{"formula": "orthorhombic ZrIrAl", "sg": "Pnma, #62", "xc": "HSE06", "magnetic moment [μB per atom]": 0.0}
{"formula": "orthorhombic CuPtS2", "sg": "Pmmm, #47", "xc": "r2SCAN", "magnetic moment [μB per atom]": 0.0}